Simulation summary

Calculations on TiNbN3 (space group R-3) with DFT (r2SCAN) yield an E_f of -1.23 eV per atom. With DFT (PBE), we obtain for NdPtAl2Si (space group I4mm) an E_f of -0.94 eV per atom.